Calculated properties

According to DFT (r2SCAN), wurtzite ZnO with Mg on 25% of the cation sites, with the dopants filling adjacent basal planes in turn (stress-free, Zn36Mg12O48 cell) (remark: the same calculation in r2SCAN+rVV10 missed its lab check) has an ion-clamped dielectric constant perpendicular to c of 3.85 and an out-of-plane optical dielectric constant (parallel to c) of 3.80.
At the DFT (LDA) level, wurtzite GaN co-doped with Ca (25% of cation sites) and Zr (25% of cation sites) (fully relaxed, single Ga24Ca12Zr12N48 SQS) (remark: the same calculation in r2SCAN+rVV10 missed its lab check) shows an ion-clamped dielectric constant perpendicular to c of 6.55 and an out-of-plane optical dielectric constant (parallel to c) of 6.68.
At the DFT (LDA) level, wurtzite GaN co-doped with Mg (8.33% of cation sites) and Ti (8.33% of cation sites) ((0001) film, biaxial strain ε = -2%, one quasi-random cation arrangement in a Ga40Mg4Ti4N48 cell) (remark: the same calculation in r2SCAN+rVV10 missed its lab check) shows an ion-clamped dielectric constant perpendicular to c of 5.85 and an out-of-plane optical dielectric constant (parallel to c) of 6.25.
According to DFT-PBEsol, wurtzite AlN with 33.3% In on the cation sublattice ((0001) film, biaxial strain ε = -3%, one quasi-random cation arrangement in an Al32In16N48 cell) (remark: the same calculation in r2SCAN+rVV10 missed its lab check) has an ion-clamped dielectric constant perpendicular to c of 5.37 and an out-of-plane optical dielectric constant (parallel to c) of 5.76.
According to DFT (r2SCAN), wurtzite GaN with Sc on 25% of the cation sites ((0001) film at -1% biaxial strain, one quasi-random Ga36Sc12N48 cell) (remark: the same calculation in r2SCAN+rVV10 missed its lab check) has an ion-clamped dielectric constant perpendicular to c of 5.61 and an out-of-plane optical dielectric constant (parallel to c) of 5.81.
According to DFT (r2SCAN), wurtzite GaN with 33.3% Gd on the cation sublattice ((0001) film, biaxial strain ε = +2%, one quasi-random cation arrangement in a Ga32Gd16N48 cell) (remark: the same calculation in r2SCAN+rVV10 missed its lab check) has an ion-clamped dielectric constant perpendicular to c of 6.33 and an out-of-plane optical dielectric constant (parallel to c) of 6.30.
According to r2SCAN+rVV10, wurtzite AlN with Ca on 2.08% of the cation sites and O on 2.08% of the anion sites (fully relaxed, single Al47CaN47O SQS) (remark: this method missed its lab check) has an ion-clamped dielectric constant perpendicular to c of 4.20 and an out-of-plane optical dielectric constant (parallel to c) of 4.38.
According to DFT (LDA), wurtzite GaN with 16.7% In on the cation sublattice ((0001) film, biaxial strain ε = 0%, one quasi-random cation arrangement in a Ga40In8N48 cell) (remark: the same calculation in r2SCAN+rVV10 missed its lab check) has an ion-clamped dielectric constant perpendicular to c of 6.05 and an out-of-plane optical dielectric constant (parallel to c) of 6.24.
According to DFT-PBEsol, wurtzite AlN with B on 4.17% of the cation sites and La on 4.17% of the cation sites (stress-free, one quasi-random Al44B2La2N48 cell) (remark: the same calculation in r2SCAN+rVV10 missed its lab check) has an ion-clamped dielectric constant perpendicular to c of 4.90 and an out-of-plane optical dielectric constant (parallel to c) of 5.06.
At the DFT-PBEsol level, wurtzite AlN co-doped with Ca (8.33% of cation sites) and Hf (8.33% of cation sites) ((0001) film, biaxial strain ε = +2%, one quasi-random cation arrangement in an Al40Ca4Hf4N48 cell) (remark: the same calculation in r2SCAN+rVV10 missed its lab check) shows an ion-clamped dielectric constant perpendicular to c of 5.06 and an out-of-plane optical dielectric constant (parallel to c) of 5.34.
According to DFT-PBEsol, wurtzite GaN co-doped with Sr (12.5% of cation sites) and Ge (12.5% of cation sites) (fully relaxed, single Ga36Sr6Ge6N48 SQS) (remark: the same calculation in r2SCAN+rVV10 missed its lab check; the gap is narrow, which makes responses unsure) has an ion-clamped dielectric constant perpendicular to c of 6.47 and an out-of-plane optical dielectric constant (parallel to c) of 6.56.
At the DFT (r2SCAN) level, wurtzite Zn0.67Mg0.33O:Y with 4.17% cation-site substitution and 2.08% of cation sites vacant for charge compensation (fully relaxed, single Zn29Mg16Y2O48 SQS) (remark: the same calculation in r2SCAN+rVV10 missed its lab check) shows an ion-clamped dielectric constant perpendicular to c of 3.59 and an out-of-plane optical dielectric constant (parallel to c) of 3.65.
According to DFT (r2SCAN), wurtzite AlN co-doped with Ca (16.7% of cation sites) and Ti (16.7% of cation sites) ((0001) film, biaxial strain ε = +3%, one quasi-random cation arrangement in an Al32Ca8Ti8N48 cell) (remark: the same calculation in r2SCAN+rVV10 missed its lab check) has an ion-clamped dielectric constant perpendicular to c of 5.22 and an out-of-plane optical dielectric constant (parallel to c) of 5.42.
According to DFT-PBEsol, wurtzite Al0.67Sc0.33N doped with Zn on 12.5% of cation sites and charge-compensated by vacancies on 4.17% of the N sites (fully relaxed, single Al26Sc16Zn6N46 SQS) (remark: the same calculation in r2SCAN+rVV10 missed its lab check) has an ion-clamped dielectric constant perpendicular to c of 5.75 and an out-of-plane optical dielectric constant (parallel to c) of 6.23.
According to DFT (r2SCAN), wurtzite AlN with Zn on 2.08% of the cation sites and O on 2.08% of the anion sites (fully relaxed, single Al47ZnN47O SQS) (remark: the same calculation in r2SCAN+rVV10 missed its lab check) has an ion-clamped dielectric constant perpendicular to c of 4.17 and an out-of-plane optical dielectric constant (parallel to c) of 4.37.
At the DFT (LDA) level, wurtzite AlN:Si with 6.25% cation-site substitution and 2.08% of cation sites vacant for charge compensation ((0001) film, biaxial strain ε = +2%, one quasi-random cation arrangement in an Al44Si3N48 cell) (remark: the same calculation in r2SCAN+rVV10 missed its lab check) shows an ion-clamped dielectric constant perpendicular to c of 4.53 and an out-of-plane optical dielectric constant (parallel to c) of 4.70.